Simulation summary

Within EAM (force field), rhombohedral Ni₃Pt₂Pd₃ (space group R3m) (under an applied pressure of 12 GPa) is found to have a cell volume per atom of 12.7 Å^3/atom.
cubic Cr₅Ti₃ (space group Im3̄m) was studied in PBEsol (remark: doubtful), where its cell volume per atom equals 12.8 Å^3/atom.
Within PBEsol, cubic ordered V₃As₀.₇₅P₀.₂₅ (space group Fm3̄) is found to have a cell volume per atom of 12.6 Å^3/atom.
Within SevenNet-l3i5 (machine-learned potential), D022 vanadium trialuminide (space group I4/mmm) is found to have a cell volume per atom of 14.7 Å^3/atom.
Within r2SCAN, monoclinic Mo₃HfN₄ (space group C2/m) (under uniaxial strain of -3% in the [001] direction) is found to have a cell volume per atom of 10.3 Å^3/atom.
tetragonal GaCdNi₄Ti₂ (space group P4/mmm) was studied in PET-OMat-S (machine-learned potential), where its cell volume per atom equals 13.6 Å^3/atom.
tetragonal Tb₂Ba₃O₅Cl₂ (space group I4/mmm) was studied in SevenNet-l3i5 (machine-learned potential), where its cell volume per atom equals 21.2 Å^3/atom.
tetragonal BiInPd₂Zr₂ (space group I4̄2d) was studied in LDA, where its cell volume per atom equals 21.2 Å^3/atom.
tetragonal Zn₂GeSiP₄ (space group I4̄) was studied in r2SCAN, where its cell volume per atom equals 19.4 Å^3/atom.
Within MS-B86bl, Zr3Rh (space group Pm-3n) is found to have a cell volume per atom of 19.9 Å^3/atom.
monoclinic Al₂SSe₂ (space group Cc) (under uniaxial strain of -1% in the [001] direction) was studied in MACE-MPA-0 (machine-learned potential), where its cell volume per atom equals 24.6 Å^3/atom.
Within PET-OMat-S (machine-learned potential), CuCPS (space group Pm) is found to have a cell volume per atom of 19.5 Å^3/atom.
Within MACE-MPA-0 (machine-learned potential), rhombohedral InHfS₂ (space group R3̄m) is found to have a cell volume per atom of 26.5 Å^3/atom.
Within rev-vdW-DF2, trigonal TiHfS₂Se₂ (space group P3̄m1) ((0001) plane strained biaxially by +1%) is found to have a cell volume per atom of 22.0 Å^3/atom.
Within r2SCAN, trigonal CsGeSbI₆ (space group P3̄1c) is found to have a cell volume per atom of 50.6 Å^3/atom.
GaSe2 (space group P1) (+1.6% uniaxial strain along [100]) was studied in PBEsol, where its cell volume per atom equals 24.2 Å^3/atom.